Computed values

Calculations on Cl6 In1 K1 Na2 (space group R3̄, #148) with PBEsol yield an electron effective mass of 0.69 mₑ. Calculations on ZrInSe (space group P4/nmm) with WC yield a computed band gap of 0.00 eV. Calculations on La2AgCu (space group Amm2) with PBEsol yield an electronic DOS in a window of about ±0.2 eV centered on the Fermi energy of 0.949 states/eV per atom, an average Fermi velocity of 2.728 10⁵ m/s, a Voigt–Reuss–Hill shear modulus of 12.10 GPa, a Young's modulus (Voigt–Reuss–Hill average) of 33.71 GPa, a Hill-averaged Poisson ratio of 0.393 and a longitudinal wave speed cL in a polycrystal of 3.067 km/s. Calculations on Mg4CdZnO6 (space group P-3m1) (-2.4% uniaxial strain along [0001], other dimensions held) with PET-OMat-S (machine-learned potential) yield an energy relative to the unstrained structure of 5.466 meV atom⁻¹ and an axial stress under uniaxial loading (tensile positive) of -7.178 GPa. Calculations on Au1 In1 Ni1 (space group Imma, #74) (+3% uniaxial deformation along [010]) with HSE06 yield a minimum optical phonon frequency ω_min at the Γ point (imaginary modes negative) of 28.75 cm⁻¹. With HSE06, we obtain for Si7 Sn1 (space group Cm, #8) (biaxial ε∥ = -1.6%, (001) plane) an a-axis length of 12.86 Å, a lattice parameter b of 3.875 Å, a length of lattice vector c of 6.893 Å, a calculated density of 3.089 g/cm3, an average nearest-neighbor distance ⟨dNN⟩ of 2.355 Å and a minimum distance from Sn to its nearest neighbors of 2.508 Å. Calculations on Cd5 S2 Se3 (space group R3̄m, #166) with LDA yield a V/N of 20.9 Å³ per atom. Calculations on ZnSnAsSb (space group R3m) with LDA yield an electronic DOS in a window of about ±0.2 eV centered on the Fermi energy of 0.050 states/eV per atom. Calculations on In5AlP2As4 (space group R3) with HSE06 yield an E_f of -0.39 eV atom⁻¹. Calculations on S1 Te1 Tl1 (space group Cmcm, #63) (4.5 GPa) with MACE-MPA-0 (machine-learned potential) (remark: without LO-TO splitting) yield a maximum zone-center phonon frequency (no LO-TO splitting) of 183 cm⁻¹. Calculations on Al1 Ba2 O6 V1 (space group Fm3̄m, #225) with PBEsol yield a minimum optical phonon frequency ω_min at the Γ point (imaginary modes negative) of 143.8 cm⁻¹, a mean clamped-ion dielectric constant of 6.313, a static refractive index n(0) averaged over directions of 2.513 and a Δn (ne − no) of 0.000. With PBEsol, we obtain for F6 Li1 Ti1 Tl1 (space group P312, #149) a C13 of 19.06 GPa, a C33 of 40.54 GPa, a C44 of 12.14 GPa, a Hill-averaged Poisson ratio of 0.318, a longitudinal wave speed cL in a polycrystal of 3.206 km/s and a speed of sound (shear waves, polycrystal) of 1.657 km/s. With HSE06, we obtain for Fe3 Ga1 Ir4 (space group P4/mmm, #123) an E_f of -0.46 eV atom⁻¹. With HISS, we obtain for Ga2 Pt1 Rh3 (space group P2/m, #10) (+3% equibiaxial strain in (001), other strain components zero) an electronic DOS in a window of about ±0.2 eV centered on the Fermi energy of 0.444 states/eV per atom, an energy relative to the unstrained structure of 37.24 meV atom⁻¹ and a ⟨σ∥⟩ (tension positive) of 12.92 GPa. Calculations on Cu2AlGaSTe3 (space group P1) with r²SCAN yield a V/N of 24.9 Å³ per atom. Calculations on Ge1 Ru1 (space group Pnma, #62) with rVV10 yield an electronic DOS in a window of about ±0.4 eV centered on the Fermi energy of 0.870 states/eV per atom. Calculations on Ac2 Cs2 S3 Se1 (space group Pm, #6) (+1.6% strain along the [100] axis, no transverse cell relaxation) with TASK yield a computed direct gap Eg,dir of 4.185 eV. Calculations on Ca1 Cu2 Pb2 Sc1 (space group P3̄m1, #164) (biaxial ε∥ = +0.5%, (0001) plane) with PBEsol yield a V/N of 21.5 Å³ per atom. Calculations on In2AlAs2Sb (space group I-4m2) with PBEsol yield a C44 of 33.38 GPa, a Hill-averaged Poisson ratio of 0.294, a Vickers hardness (empirical model) of 3.942 GPa, a longitudinal wave speed cL in a polycrystal of 4.157 km/s, a speed of sound (shear waves, polycrystal) of 2.246 km/s and a Debye temperature ΘD from the average sound velocity of 245.0 K. With TM, we obtain for Ge1 Nb1 Ni1 (space group F4̄3m, #216) an E_f of -0.33 eV atom⁻¹. Calculations on Cs2 Ge1 Mg1 Te4 (space group I4̄2m, #121) with HISS yield a computed band gap of 2.04 eV. Calculations on SrAl2Se4 (space group I422) (on the lattice of CaAl2Se4) with rVV10 yield a computed direct gap Eg,dir of 3.165 eV. With TM, we obtain for Ca4Sc6O13 (space group I-43m) an electron effective mass of 0.56 mₑ. With MACE-MPA-0 (machine-learned potential), we obtain for Cu1 O4 Sr2 (space group I4/mmm, #139) a minimum optical phonon frequency ω_min at the Γ point (imaginary modes negative) of 111.8 cm⁻¹. Calculations on zinc titanium nitride (ZnTiN₂) (space group I4̄2d, #122) (biaxial ε∥ = +4.5%, (001) plane) with SG4 yield a computed direct gap Eg,dir of 2.374 eV. With TASK, we obtain for Cs1 Sb1 Zn1 (space group R3m, #160) an electron effective mass of 0.09 mₑ. Calculations on Ga1 La3 O1 (space group P4/mmm, #123) with PBEsol yield a minimum optical phonon frequency ω_min at the Γ point (imaginary modes negative) of 75.53 cm⁻¹. Calculations on C2 Ti1 W1 (space group R3m, #160) with PBEsol yield an electronic DOS in a window of about ±0.2 eV centered on the Fermi energy of 0.066 states/eV per atom, a Voigt–Reuss–Hill shear modulus of 233.5 GPa, a Young's modulus (Voigt–Reuss–Hill average) of 566.7 GPa, a C11 of 619.8 GPa, a C12 of 166.2 GPa and a C13 of 175.3 GPa. Calculations on Ag1 Cu1 In2 (space group Pm, #6) with HSE06 yield a computed band gap of 0.00 eV. With LDA, we obtain for Cl6 Ge2 Sr1 (space group C2/m, #12) a hole effective mass mh* harmonically averaged over directions of 2.773 mₑ. With PBEsol, we obtain for cubic indium mononitride (biaxial ε∥ = -1.2%, (001) plane) an energy relative to the unstrained structure of 1.971 meV atom⁻¹ and a ⟨σ∥⟩ (tension positive) of -1.648 GPa. Calculations on C4 Si1 Ta1 V2 (space group P3m1, #156) (4.5 GPa) with r²SCAN (remark: without LO-TO splitting) yield a maximum zone-center phonon frequency (no LO-TO splitting) of 748 cm⁻¹.